DFT results

Q: What does r²SCAN+rVV10 give for an InAlPAs(11$\bar{2}$0) slab (R3m) (t$_{film}$ = 12.2 Å) (remark: doubtful: it includes the strain energy of another functional's geometry)?
A: The specific surface energy is 0.78 J/m^2.

Task: estimate the PET-OMAD-S (machine-learned potential) result for a MnP-type WP(001) slab (Pnma) (t$_{film}$ = 12.5 Å).
Answer: specific surface energy 2.36 J/m^2

Task: estimate the RPBE result for a BaNCSCl(010) slab (P2$_1$/m) (t$_{film}$ = 9.1 Å) (remark: doubtful: it includes the strain energy of another functional's geometry).
Answer: specific surface energy 0.17 J/m^2

Q: What does PBEsol give for a Ga$_3$PAs$_2$(100) slab (I$\bar{4}$m2) (t$_{film}$ = 4.0 Å)?
A: The specific surface energy is 0.60 J/m^2.

Q: What does MACE-MPA-0 (machine-learned potential) give for the (010) surface of Ta2NbN3 (Amm2) (4.4 Å film)?
A: The specific surface energy is 2.64 J/m^2.

Task: estimate the PBEsol result for an ordered Sn$_{0.5}$Si$_{0.5}$O$_2$(010) slab (Cmmm) (t$_{film}$ = 12.9 Å).
Answer: specific surface energy 1.24 J/m^2

Task: estimate the MACE-MPA-0 (machine-learned potential) result for the (11-20) surface of Sn2CGe (R3m) (5.9 Å film).
Answer: specific surface energy 0.32 J/m^2

Task: estimate the PET-OMAD-S+D3(BJ) (machine-learned potential) result for a zinc-blende CuCl(110) slab (F$\bar{4}$3m) (t$_{film}$ = 9.4 Å).
Answer: specific surface energy 0.25 J/m^2